{"compound": "a parallel bilayer of InSe in AbbA AbbA stacking", "system": "under a vertical pressure of 1 GPa, sites lettered from the bottom, anions in capitals", "method": "r²SCAN+rVV10", "remark": "not checked against measurements", "energy (enthalpy) relative to AbbA BccB stacking [meV per unit cell]": 149.51, "van der Waals gap (distance between facing atomic planes) [Å]": 3.660}